Simulation summary

formula; space group; theory; volume [Å³/atom]
Na6AsPS8; Pm; DFT (r2SCAN); 26.2